Calculated properties

When the (110) surface of VTc in Pm-3m (10.6 Å film) is calculated with DFT-PBEsol, the D(E) averaged from about 0.2 eV below to about 0.2 eV above EF is 0.750 states/eV per atom. We ran DFT-PBEsol on Hf2S3(11-20) surface in R-3, no. 148 (12.1 Å slab) and found that its D(E) averaged from about 0.2 eV below to about 0.2 eV above EF is 0.345 states/eV per atom. When Fe2Pt2PdNi in Cm, no. 8 is calculated with DFT-PBEsol, the D(E) averaged from about 0.2 eV below to about 0.2 eV above EF is 0.907 states/eV per atom, the DOS spin polarization near EF is -52.86 %, the G_Hill is 95.12 GPa, the E_VRH is 249.7 GPa, the max. atomic spin moment ms is 3.044 μB and the Voigt-Reuss-Hill Poisson ratio ν_VRH is 0.313. We ran DFT-r2SCAN on La2PtAl(11-20) surface in R3m, no. 160 (6.8 Å slab) and found that its D(E) averaged from about 0.2 eV below to about 0.2 eV above EF is 0.950 states/eV per atom. When Zr4RuRh(1 0 1) surface in P4/mmm, no. 123 (6.2 Å slab) is calculated with r2SCAN+SOC, the D(E) averaged from about 0.2 eV below to about 0.2 eV above EF is 0.832 states/eV per atom. We ran HSE12 on a (001)-oriented slab of CaPd2Sn (around 11 Å in thickness, indices relative to the ordered structure's axes) and found that its D(E) averaged from about 0.2 eV below to about 0.2 eV above EF is 0.273 states/eV per atom. When Sr2Mn3As2O2(1 0 0) surface in I4/mmm, no. 139 (3.9 Å slab) is calculated with DFT-r2SCAN (remark: doubtful), the D(E) averaged from about 0.2 eV below to about 0.2 eV above EF is 0.307 states/eV per atom. We ran DFT-HSE06 on BaY3Ru(0 0 1) surface in Pmma, no. 51 (6.6 Å slab) and found that its D(E) averaged from about 0.2 eV below to about 0.2 eV above EF is 1.080 states/eV per atom. We ran DFT-HSE06 on CoCu3(0 1 0) surface in C2/m, no. 12 (6.1 Å slab) and found that its D(E) averaged from about 0.2 eV below to about 0.2 eV above EF is 0.251 states/eV per atom, its DOS spin polarization near EF is -5.17 % and its max. atomic spin moment ms is 2.060 μB. We ran DFT-PBEsol on Ru2Co2NiAl5(11-20) surface in R-3m, no. 166 (8.2 Å slab) and found that its D(E) averaged from about 0.2 eV below to about 0.2 eV above EF is 0.720 states/eV per atom. We ran DFT-HSE06 on the (100) surface of HfWTi2O8 in Cmmm (9.9 Å film) (remark: doubtful: the cells may differ in a second way, such as a distortion that only some of them made, so their differences needn't come from the stated change) and found that its D(E) averaged from about 0.2 eV below to about 0.2 eV above EF is 0.203 states/eV per atom. We ran DFT-r2SCAN on La4Y4Sc in I4/mmm, no. 139 and found that its D(E) averaged from about 0.2 eV below to about 0.2 eV above EF is 1.653 states/eV per atom.